Q: What does MS1 give for In$_5$PAs$_4$ [I$\bar{4}$m2, tetragonal] (remark: doubtful: the gap is so narrow that the bands may be crossed or inverted)?
A: The computed band gap is 0.04 eV.

Q: What does optB88-vdW give for Ni$_2$AgZn [Fm$\bar{3}$m, cubic] (at 16 GPa)?
A: The density of states within about 0.2 eV of the Fermi level is 0.324 states/eV per atom.